With r2SCAN+rVV10, we obtain for As24Ga31MoSb8 in Cm a density of 5.44 g/cm³, an energy above competing phases of 68 meV/atom, a cohesive energy of 3.37 eV/atom and a states at Fermi level of 0.01 per eV per atom.
Calculations on Sn2Ta (001) in Fddd with r2SCAN meta-GGA yield a work function of 4.35 eV.
With r2SCAN+U, we obtain for a (01-12)-oriented surface of pyrophanite (manganese(II) titanate) in R-3 (on: cation) an adsorption energy of CO on a metal or metalloid ion of -0.42 eV, an adsorption energy of H2O on a metal or metalloid ion of -1.06 eV and an adsorption energy of CO on a metal or metalloid ion less that of H2O of 0.64 eV.
Calculations on Ba2La2O5 in Pnma with r2SCAN meta-GGA yield a calculated band gap of 2.94 eV.
With r2SCAN meta-GGA, we obtain for CoFeNi3 in Cm a volume of 10.8 Å³/atom.
Calculations on Li4Cu3Mn3Sn2O16 in C2/m with r2SCAN meta-GGA yield a formation energy of -1.70 eV/atom.
Calculations on La4MgTi3O12 in P-1 with r2SCAN meta-GGA yield a shear modulus of 75 GPa and a Young's modulus of 195 GPa.
With DFT (PBEsol), we obtain for half-Heusler RhSnTi (100) a surface energy of 1.44 J/m2.